Computed values

DD-r2SCANH with spin-orbit coupling gives monoclinic Be3Zn2Te5 (space group P21) a bandgap difference (lowest direct − fundamental, DD-r2SCANH) of 0.18 eV. DD-r2SCANH predicts that Al2O3 (space group Pbcn) has a bandgap difference (lowest direct − fundamental, DD-r2SCANH) of 0.00 eV.